{"formula": "AlOF in the amorphous phase", "case": "ligand transfer F* + Ga(NMe2)3 → NMe2* + GaF(NMe2)2, which hands NMe2 to a top Al atom (originally bonded to 4 F and 2 O), 1.39 nm^2 surface supercell", "xc": "transition-state theory on ωB97M-V//r2SCAN+rVV10", "remark": "r2SCAN+rVV10 missed its lab check on barriers; a higher saddle may lie on the way; a lower path may exist; one site of one small amorphous model; the barrier may be largely the molecule's release from another site; the starting site has a lower form", "log10 of the unimolecular rate constant in s⁻¹ at 150 °C, adsorbed state to transition state": -29.0, "log10 of the unimolecular rate constant in s⁻¹ at 250 °C, adsorbed state to transition state": -21.3, "log10 of the unimolecular rate constant in s⁻¹ at 350 °C, adsorbed state to transition state": -16.0}
{"formula": "reaction Sc(MeCp)3(g) + SiH2Cl2(g) → ScSi(s) + 3 cyclo[C(CH2)CHCHCHCH](g) + 3/2 H2(g) + 2 HCl(g)", "xc": "ωB97M-V with measured sublimation enthalpies and rev-vdW-DF2's formation energy of the solid", "remark": "this method missed its lab check", "ΔrH(298 K) [eV]": 6.95}
{"formula": "defect complex of C_O and H near the interface of amorphous HfO2 on amorphous In3GaZn2O8", "case": "depth in a-In3GaZn2O8 = 6.4 Å, relative to interface 2", "xc": "DFT-r2SCAN", "remark": "one site in one model; includes a wider rearrangement of the stack; the passivant doesn't stay bonded at the defect; binding against interstitial H probably comes from the glass's unlike sites, not an attraction; not checked against measurements", "binding energy relative to interstitial H 6.3 Å into amorphous In3GaZn2O8, bound positive, midgap Fermi level of amorphous In3GaZn2O8 [eV]": 0.53}
{"formula": "SiCl/Mo3Si(110) (Si-terminated, Si precoverage 14.8 nm⁻²)", "case": "cell cross-section 1.35 nm^2", "xc": "RPBE//rev-vdW-DF2", "remark": "the same calculation in rev-vdW-DF2 missed its lab check on clean surfaces; the layer has a lower arrangement that the search missed", "formation energy taking SiH4(g), HCl(g) and H2(g) as reference states [eV]": -0.40}
{"formula": "the gas-phase protolysis WCl6 + CH3C(O)OH → W(CH3C(O)O)Cl5 + HCl", "xc": "PBE0-D3(BJ)//ωB97X-D3(BJ)", "remark": "the same calculation in ωB97M-V missed its lab check on activation energies; part of the path wasn't followed, so the barrier may be higher", "Δ‡H at 298 K (singlet PES, referenced to separated reactants) [kJ mol⁻¹]": 78.4}
{"formula": "a-Ga-Zn-O (cation ratio Ga:Zn = 1:1)", "case": "11 O atoms (those within 4 Å of the defect) at interstitial H (charge -1; as H on metal; nearest metals Zn at 1.7 Å, Zn at 1.8 Å, Zn at 2.3 Å, Zn at 2.4 Å and Zn at 2.7 Å)", "xc": "DFT-r2SCAN", "remark": "not checked against measurements; a learned potential made the glass; usually not the lowest form at this charge; includes a lasting rearrangement of the glass; without the cell's charged background, about 0.2 eV higher per unit of positive charge", "mean initial-state chemical shift in O 1s binding energy with respect to the same sites in the defect-free host [eV]": -0.11}
{"formula": "monoclinic ordered Sc0.125Al0.875N", "sg": "Cm, #8", "case": "nitrogen-site selenium, chemically ordered alloy, 2a site, 4 Al neighbors, mean bond length 1.94 Å", "xc": "r2SCAN with HSE06 band edges + a polaron self-interaction correction", "remark": "such peaks were too low in GaN; this method missed its lab check on levels", "PL band maximum ħω_max for radiative capture of a VBM hole in charge state 0 [eV]": 4.21}
{"formula": "ferroelectric Pca2_1 Hf0.5Zr0.5O2(001) film sandwiched between N-terminated HfN(111) electrodes under short-circuit conditions", "case": "d = 8 cation planes, ordered cation sublattice, B1-phase HfN strained to be commensurate with the film, one domain, abrupt junctions, P referred to the cubic fluorite parent phase", "xc": "RPBE on r2SCAN+rVV10 geometries", "remark": "the same calculation in HSE06 missed its lab check; the electrode is strained by up to 5.3%; an electrode reconstructed; sensitive to spin", "n-type Schottky barrier with polarisation pointing away from the interface [eV]": 1.13, "electron injection barrier at the electrode to which the polarization points [eV]": 0.50, "hole injection barrier at the electrode from which the polarization points away [eV]": 2.99, "p-type Schottky barrier with polarisation pointing towards the interface [eV]": 3.62}